First-principles data

- rock salt ILi(1 1 0) surface, 6.4-Å-thick slab: r²SCAN γ_surf 0.26 J/m^2